{"compound": "1.3×10²¹ cm⁻³ Tl-doped SiC (polytype 4H, P63mc, C-site dopant fraction 2.78%)", "system": "periodic supercell, dopant charge state q = 0, h site next to 4 Si, undoped r2SCAN cell parameters, site point group 3m, SOC not included", "method": "LAK on r2SCAN geometries", "remark": "not checked against measurements; another form is close in energy, and other methods may prefer it", "theoretical average majority-spin Tl p-level energy in the gap above the valence-band edge [eV]": 1.55, "theoretical bottom of the Tl p in-gap level in the majority-spin channel, referenced to the valence band maximum [eV]": 1.03, "theoretical top of the spin-majority Tl p states within the gap relative to the valence band maximum [eV]": 2.20, "occupation of the in-gap majority-spin Tl p state [%]": 99, "Tl-projected weight of the majority-spin Tl p level within the bandgap [%]": 32}